We ran r²SCAN+rVV10 on Cd(H₂PO₃)₂·H₂O [No. 2] and found that its elastic constant (C45) is 0.9 GPa, its elastic constant (C46) is -2.4 GPa and its elastic constant (C56) is -4.2 GPa. We ran r2SCAN on Y₃AuO₆ [No. 2] and found that its elastic constant (C45) is 4.0 GPa, its elastic constant (C46) is -7.1 GPa and its elastic constant (C56) is -8.1 GPa. We ran r2SCAN on Y₂RuRhGa [No. 44] and found that its elastic constant (C44) is 16.0 GPa, its elastic constant (C55) is 48.5 GPa and its elastic constant (C66) is 39.0 GPa. We ran r2SCAN on BaMgIrAl₂ [No. 123] and found that its elastic constant (C11) is 205 GPa, its elastic constant (C12) is 14.5 GPa, its elastic constant (C13) is 13.2 GPa, its elastic constant (C33) is 161 GPa, its elastic constant (C44) is 27.4 GPa and its elastic constant (C66) is 29.3 GPa.